| compound | symmetry | system | theory | remark | substitution energy [eV] |
|---|---|---|---|---|---|
| hexagonal Ca₅Ir₃O₁₂ | P6̄2m, No. 189 | Li_{Ca} (6-fold site), sublattice concentration 1/10 | SevenNet-l3i5 (machine-learned potential) | - | 3.39 |
| trigonal Sc₃GaAl₂N₆ | P3m1, No. 156 | O_{N} (site 6 of 6), sublattice concentration 1/18 | r²SCAN+rVV10 | doubtful: it includes the strain energy of another functional's geometry | -0.93 |